Calculated properties

1. HgGa2S2Se2 (C2), +3% shear strain between [100] and [010]: PBEsol (remark: without LO-TO splitting) maximum zone-center phonon frequency (no LO-TO splitting) 341 cm⁻¹
2. BaZnGa2Al (I-4m2), -1% uniaxial strain along [001]: PET-MAD-S 1.6 (machine-learned potential) (remark: without LO-TO splitting) maximum zone-center phonon frequency (no LO-TO splitting) 258 cm⁻¹